Computed values

- Pt_4 on hydroxylated monoclinic HfO2(-111), terminal OH density 2.3 nm⁻², bridging OH density 2.3 nm⁻², lowest form found, unreacted with the surface: r2SCAN+rVV10 (remark: this method missed its lab check; rests on an intact structure that is metastable against reacting with the surface) fragmentation energy into adsorbed clusters of 2 and 2 atoms 3.00 eV